DFT results

Task: estimate the r²SCAN result for LiLa3HfTiO9 (space group P21/c).
Answer: volume 13 Å³/atom

Q: What does r²SCAN+DMFT at 600 K with a fixed double counting give for Mo2Fe2GeSi (space group Pmc21) (double counting: fixed, bands: r2scan, kelvin: 600)?
A: The magnetic ions' share of the states at the poorer edge of the gap by DMFT, taken as 0 if there is no gap or a wide band sets it is 0.00 %.

Q: What does HSE give for the scandium gallium titanium oxide Sc2GaTiO6 (space group R-3)?
A: The energy of formation is -3.1 eV/atom.

Task: estimate the PBEsol+DMFT at 600 K with a fixed double counting result for Heusler Ni2VAl (double counting: fixed, kelvin: 600).
Answer: magnetic ions' share of the states at the poorer edge of the gap by DMFT, taken as 0 if there is no gap or a wide band sets it 0.00 %